FE Hf0.5Zr0.5O2(111) (Pca2_1) between (111)-oriented rhodium plates with no voltage across them, 6 cation planes thick, ordered alloy, fcc Rh strained to fit the film, abrupt single-domain model, polarization counted from cubic fluorite, with 1/2 O added for each outermost cation at its top interface, polarized away from the top interface by HSE06 band edges on the r2SCAN+rVV10 line-up (remark: this method missed its lab check) → electron Schottky barrier height with polarization pointing away from the interface 3.08 eV, electron barrier height for polarization directed toward the interface 2.65 eV, Φp (P pointing away from the interface) 2.65 eV, EF − EV at the interface that the polarisation points towards 3.08 eV
hexagonal wurtzite Zn0.67Mg0.33O(0001) slab between the C-terminated (111) surfaces of two TiC electrodes shorted together, 8 cation planes thick, ordered alloy with zigzag chains of the rarer cation, rock-salt TiC strained to fit the film, single domain by r2SCAN+rVV10 (remark: the same calculation in HSE06 missed its lab check; the electrode is strained by up to 6.1%; an electrode reconstructed; an interface reacted) → electron Schottky barrier height with polarization pointing away from the interface 1.49 eV, electron barrier height for polarization directed toward the interface 0.32 eV, Φp (P pointing away from the interface) 0.68 eV, EF − EV at the interface that the polarisation points towards 1.86 eV
orthorhombic (Pca2_1) Hf0.5Zr0.5O2(001) ferroelectric capacitor with Ti-terminated TiN(111) electrodes at zero bias, 8 cation planes thick, ordered alloy, rock-salt TiN strained to fit the film, single domain, polarization counted from cubic fluorite, with Al in place of all the outermost cations and 1/2 O removed for each outermost cation at its top interface, polarized toward the top interface by r2SCAN+rVV10 (remark: the same calculation in HSE06 missed its lab check; an interface reacted) → electron Schottky barrier height with polarization pointing away from the interface 0.89 eV, electron barrier height for polarization directed toward the interface 0.56 eV, Φp (P pointing away from the interface) 3.70 eV, EF − EV at the interface that the polarisation points towards 4.04 eV
orthorhombic (Pca2_1) ZrO2(001) ferroelectric capacitor with Ti-terminated TiN(111) electrodes at zero bias, 8 cation planes thick, rock-salt TiN strained to fit the film, abrupt single-domain model, polarization counted from cubic fluorite, with 1 O removed for each outermost cation at its top interface, polarized toward the top interface by RPBE on r2SCAN+rVV10 geometries (remark: the same calculation in HSE06 missed its lab check; a band edge is near the Fermi level in r2SCAN+rVV10, so carriers may spill into the film; electrons in the film probably pin an interface's barrier; the film became distorted at an interface) → electron Schottky barrier height with polarization pointing away from the interface 0.75 eV, electron barrier height for polarization directed toward the interface 0.12 eV, Φp (P pointing away from the interface) 3.21 eV, EF − EV at the interface that the polarisation points towards 3.84 eV
(001)-oriented m-Hf0.5Zr0.5O2 (P21/c) between two platinum (110) electrodes shorted to each other, 8 cation planes thick, ordered alloy, clamped to the polar phase's lattice, twofold axis a along the polar phase's long axis, fcc Pt strained to fit the film, abrupt single-domain model by PBEsol on r2SCAN+rVV10 geometries (remark: the same calculation in HSE06 missed its lab check; the electrode is strained by up to 5.7%; an electrode reconstructed) → average electron Schottky barrier of the top and bottom interfaces 1.67 eV, hole Schottky barrier φp (top and bottom interface average) 2.12 eV
a shorted capacitor of wurtzite Ga0.67Sc0.33N (0001) between C-ended TaC(111) electrodes, 8 cation planes thick, ordered alloy with zigzag chains of the rarer cation, rock-salt TaC strained to fit the film, abrupt single-domain model by RPBE on r2SCAN+rVV10 geometries (remark: the same calculation in HSE06 missed its lab check) → electron Schottky barrier height with polarization pointing away from the interface 1.70 eV, electron barrier height for polarization directed toward the interface 2.00 eV, Φp (P pointing away from the interface) 1.50 eV, EF − EV at the interface that the polarisation points towards 1.20 eV
wurtzite Al0.86B0.14N(0001) capacitor with short-circuited Rh(111) electrodes, 8 cation planes thick, ordered alloy with zigzag chains of the rarer cation, fcc Rh strained to fit the film, abrupt single-domain model by TASK on r2SCAN+rVV10 geometries (remark: the same calculation in HSE06 missed its lab check) → electron Schottky barrier height with polarization pointing away from the interface 4.58 eV, electron barrier height for polarization directed toward the interface 3.58 eV, Φp (P pointing away from the interface) 1.50 eV, EF − EV at the interface that the polarisation points towards 2.49 eV
a shorted capacitor of tetragonal (P42/nmc) HfO2 (100) between RuAl(110) electrodes, 8 cation planes thick, clamped to the polar phase's lattice, pseudocubic indices, fourfold axis in the plane along the polar phase's long axis, CsCl-type RuAl strained to fit the film, abrupt single-domain model by spin-polarized r2SCAN+rVV10 on geometries relaxed without spin (remark: the same calculation in HSE06 missed its lab check; the film's middle turned polar) → average electron Schottky barrier of the top and bottom interfaces 1.52 eV, hole Schottky barrier φp (top and bottom interface average) 3.45 eV
wurtzite Al0.86B0.14N(0001) capacitor with short-circuited Pt(111) electrodes, 8 cation planes thick, ordered alloy with zigzag chains of the rarer cation, fcc Pt strained to fit the film, abrupt single-domain model by PBEsol with a finer k-mesh on r2SCAN+rVV10 geometries (remark: the same calculation in HSE06 missed its lab check; an electrode reconstructed) → electron Schottky barrier height with polarization pointing away from the interface 3.31 eV, electron barrier height for polarization directed toward the interface 3.26 eV, Φp (P pointing away from the interface) 1.15 eV, EF − EV at the interface that the polarisation points towards 1.19 eV
wurtzite Al0.67Sc0.33N(0001) capacitor with short-circuited Mo(110) electrodes, 8 cation planes thick, ordered alloy with zigzag chains of the rarer cation, bcc Mo strained to fit the film, abrupt single-domain model, with 1/3 N removed and 1/3 O added for each outermost cation at its top interface, polarized toward the top interface by PBEsol with a finer k-mesh on r2SCAN+rVV10 geometries (remark: the same calculation in HSE06 missed its lab check) → electron Schottky barrier height with polarization pointing away from the interface 0.79 eV, electron barrier height for polarization directed toward the interface 0.63 eV, Φp (P pointing away from the interface) 2.01 eV, EF − EV at the interface that the polarisation points towards 2.16 eV
wurtzite Al0.67Sc0.33N(0001) grown on Mo(110) and capped with W(110), under short-circuit conditions, 8 cation planes thick, ordered alloy with zigzag chains of the rarer cation, bcc Mo and bcc W strained to fit the film, abrupt single-domain model, polarized away from the top interface by TASK on r2SCAN+rVV10 geometries (remark: the same calculation in HSE06 missed its lab check) → electron Schottky barrier height with polarization pointing away from the interface 1.29 eV, electron barrier height for polarization directed toward the interface 1.77 eV, Φp (P pointing away from the interface) 2.68 eV, EF − EV at the interface that the polarisation points towards 2.21 eV